Simulation summary

DFT-r2SCAN predicts that an O vacancy in the near-interface region of SiO2 on strained Si0.75Ge0.25(001) (matched to Si) (5.7 Å into the amorphous SiO2 from interface 1, total charge 0, reaction: Si-Si + HCl → Si-Cl + H-Si) (remark: one path at one site in one model; an end point may not be fully relaxed; may include a change elsewhere in the stack; more than one step, with one saddle converged; the reactants have a lower arrangement; only H's modes are counted; not checked against measurements) has a zero-point correction to the forward barrier (with hydrogen) of -0.073 eV, a zero-point correction to the forward barrier (with deuterium) of -0.052 eV, a zero-point correction to the reverse barrier (with hydrogen) of -0.105 eV, a zero-point correction to the reverse barrier (with deuterium) of -0.074 eV, a zero-point correction to the reaction energy (with hydrogen) of 0.032 eV and a zero-point correction to the reaction energy (with deuterium) of 0.023 eV.

DFT-r2SCAN predicts that a dangling bond on an N atom bonded to three Ga, near the Al2O3–Al0.25Ga0.75N(0001) interface (1.0 Å into the Al0.25Ga0.75N from interface 2, the N face, (000-1), of Al0.25Ga0.75N against Al2O3, total charge 0, reaction: N-H → bare N + H on a nearby anion) (remark: one path at one site in one model; only H's modes are counted; not checked against measurements) has a zero-point correction to the forward barrier (with hydrogen) of -0.154 eV, a zero-point correction to the forward barrier (with deuterium) of -0.109 eV, a zero-point correction to the reverse barrier (with hydrogen) of -0.133 eV, a zero-point correction to the reverse barrier (with deuterium) of -0.094 eV, a zero-point correction to the reaction energy (with hydrogen) of -0.021 eV and a zero-point correction to the reaction energy (with deuterium) of -0.015 eV.

DFT-r2SCAN gives an intact Hf–O bond close to the HfO2/InP(001) interface with In termination (3.0 Å into the amorphous HfO2 from interface 1, the upper cation-terminated (001) face of InP against HfO2, total charge 0, reaction: Hf-O + H2 → Hf-H + H-O) (remark: one path at one site in one model; the bonds that change differ from those named; only H's modes are counted, with one too many at the saddle; not checked against measurements) a zero-point correction to the forward barrier (with hydrogen) of -0.023 eV, a zero-point correction to the forward barrier (with deuterium) of -0.016 eV, a zero-point correction to the reverse barrier (with hydrogen) of -0.103 eV, a zero-point correction to the reverse barrier (with deuterium) of -0.073 eV, a zero-point correction to the reaction energy (with hydrogen) of 0.080 eV and a zero-point correction to the reaction energy (with deuterium) of 0.057 eV.

DFT-r2SCAN gives an interfacial Ge dangling bond (O₂Ge back-bonds) at the Ge(001)/GeO2 interface, structural model 2 (1.1 Å into the amorphous GeO2 from interface 1, total charge 0, reaction: Ge-H + HF → Ge-F + H2) (remark: one path at one site in one model; only H's modes are counted; not checked against measurements) a zero-point correction to the forward barrier (with hydrogen) of -0.133 eV, a zero-point correction to the forward barrier (with deuterium) of -0.094 eV, a zero-point correction to the reverse barrier (with hydrogen) of -0.053 eV, a zero-point correction to the reverse barrier (with deuterium) of -0.037 eV, a zero-point correction to the reaction energy (with hydrogen) of -0.080 eV and a zero-point correction to the reaction energy (with deuterium) of -0.057 eV.

DFT-r2SCAN predicts that an O vacancy near the interface of SiO2 on the polar faces of Al0.25Ga0.75N (5.9 Å into the amorphous SiO2 from interface 1, the metal face, (0001), of Al0.25Ga0.75N against SiO2, total charge 0, reaction: among the atoms of Si-Si + a free H atom, a step that forms Si-H) (remark: one path at one site in one model; a more direct path may be much lower; the start was held apart, and is no minimum; a doubtful saddle; no saddle lies above both ends; only H's modes are counted; not checked against measurements) has a zero-point correction to the forward barrier (with hydrogen) of 0.000 eV, a zero-point correction to the forward barrier (with deuterium) of 0.000 eV, a zero-point correction to the reverse barrier (with hydrogen) of -0.189 eV, a zero-point correction to the reverse barrier (with deuterium) of -0.134 eV, a zero-point correction to the reaction energy (with hydrogen) of 0.189 eV and a zero-point correction to the reaction energy (with deuterium) of 0.134 eV.

DFT-r2SCAN predicts that a regular O atom near the interface of SiO2 on the polar faces of 4H-SiC (2.5 Å into the amorphous SiO2 from interface 2, the C face, (000-1), of 4H-SiC against SiO2, total charge +1, reaction: H in a bond of the channel → H on the interface's O) (remark: one path at one site in one model; the bonds that change differ from those named; may include a change elsewhere in the stack; only H's modes are counted; not checked against measurements) has a zero-point correction to the forward barrier (with hydrogen) of -0.125 eV, a zero-point correction to the forward barrier (with deuterium) of -0.089 eV, a zero-point correction to the reverse barrier (with hydrogen) of -0.136 eV, a zero-point correction to the reverse barrier (with deuterium) of -0.096 eV, a zero-point correction to the reaction energy (with hydrogen) of 0.010 eV and a zero-point correction to the reaction energy (with deuterium) of 0.007 eV.

DFT-r2SCAN predicts that a dangling bond on an N atom bonded to two Si and one Ga, near Si3N4/polar-Al0.25Ga0.75N interfaces (1.5 Å into the amorphous Si3N4 from interface 1, the metal face, (0001), of Al0.25Ga0.75N against Si3N4, total charge 0, reaction: N-H + H′2 → N-H′ + HH′) (remark: one path at one site in one model; only H's modes are counted; not checked against measurements) has a zero-point correction to the forward barrier (with hydrogen) of -0.107 eV, a zero-point correction to the forward barrier (with deuterium) of -0.076 eV, a zero-point correction to the reverse barrier (with hydrogen) of -0.107 eV, a zero-point correction to the reverse barrier (with deuterium) of -0.076 eV, a zero-point correction to the reaction energy (with hydrogen) of 0.000 eV and a zero-point correction to the reaction energy (with deuterium) of 0.000 eV.

DFT-r2SCAN gives an As dangling bond (backed by two Ga and one In) near the interface of Al2O3 on In0.5Ga0.5As(110) (1.1 Å into the In0.5Ga0.5As from interface 2, the lower (110) face of In0.5Ga0.5As against Al2O3, total charge -1, reaction: As-H + H in a bond of the channel → bare As + H2) (remark: one path at one site in one model; the reactants have a lower arrangement; the products have a lower arrangement; only H's modes are counted, with one too many at the saddle; not checked against measurements) a zero-point correction to the forward barrier (with hydrogen) of -0.062 eV, a zero-point correction to the forward barrier (with deuterium) of -0.044 eV, a zero-point correction to the reverse barrier (with hydrogen) of -0.107 eV, a zero-point correction to the reverse barrier (with deuterium) of -0.076 eV, a zero-point correction to the reaction energy (with hydrogen) of 0.045 eV and a zero-point correction to the reaction energy (with deuterium) of 0.032 eV.